Cs2TeCl4Br2 (I4/mmm) | DFT (PBEsol) | directional harmonic mean hole mass ⟨1/mh*⟩⁻¹ 1.460 m0 | G_Hill 6.17 GPa | Hill-averaged Young's modulus 15.57 GPa | C11 19.77 GPa | C12 5.43 GPa
MgBeZn2Te4 (P3m1, #156), (11-20) surface plane, 6.4 Å thick | hybrid DFT (HSE06) | E_surf 0.3 J/m^2